Simulation summary

| Compound | Symmetry | Case | Theory | Remark | Result |
|---|---|---|---|---|---|
| Mo | Im-3m | in uniaxial strain normal to (110), lateral lattice held | RPBE | - | true tensile stress at 1.2% strain 4.53 GPa; true tensile stress at 3% strain 10.7 GPa; true tensile stress at 6% strain 19.5 GPa; true tensile stress at 9% strain 26.4 GPa; true tensile stress at 12% strain 31.4 GPa; true tensile stress at 15% strain 34.9 GPa |
| TiN | Fm-3m | in uniaxial strain normal to (110), lateral lattice held | DFT (r2SCAN) | run without spin, though a magnetic state lies lower at the highest stress | true tensile stress at 1.2% strain 6.51 GPa; true tensile stress at 3% strain 15.2 GPa; true tensile stress at 6% strain 27.4 GPa |
| tantalum nitride (TaN) | P-6m2, #187 | WC structure, strained along the (10-10) normal, in-plane lattice vectors fixed | RPBE | - | true tensile stress at 18% strain 56.7 GPa; true tensile stress at 21% strain 55.3 GPa |
| rhodium (Rh) | Fm-3m, #225 | constant hydrostatic P = −2 GPa, tension ∥ [111], other σ_ij relaxed, σ and ε referenced to the state under P alone | RPBE | past the first instability in r2SCAN | true tensile stress at 10% strain 26.8 GPa; true tensile stress at 12.5% strain 29.6 GPa; true tensile stress at 15% strain 31.3 GPa; true tensile stress at 17.5% strain 32.3 GPa; true tensile stress at 20% strain 32.6 GPa; true tensile stress at 22.5% strain 32.4 GPa |
| AlN | P63mc | ordered alloy with Y on 1 of 4 Al sites, wurtzite structure, neutral Al3YN4 cell of symmetry P3m1, Y fills whole (0001) planes, in tension along [0001], other stresses relaxed | DFT (r2SCAN) | - | true tensile stress at 15% strain 31.7 GPa; true tensile stress at 16.2% strain 30.9 GPa; true tensile stress at 17.5% strain 27.0 GPa |
| copper (Cu) | Fm-3m, #225 | relaxed [111] tensile loading at a fixed hydrostatic pressure of 4 GPa, with the pressurized crystal as the stress and strain reference | DFT-PBEsol | past the first instability in r2SCAN | true tensile stress at 27.5% strain 29.2 GPa; true tensile stress at 30% strain 28.5 GPa |
| lithium niobate (LiNbO3) | R3c, #161 | LiNbO3-type phase, stretched in the [10-1-1] direction under uniaxial stress conditions | DFT-PBEsol | - | true tensile stress at 12.5% strain 6.75 GPa |
| Ru | P63/mmc | in uniaxial strain normal to (11-20), lateral lattice held | RPBE | - | true tensile stress at 1.2% strain 6.07 GPa; true tensile stress at 3% strain 13.9 GPa; true tensile stress at 6% strain 24.2 GPa; true tensile stress at 9% strain 31.4 GPa |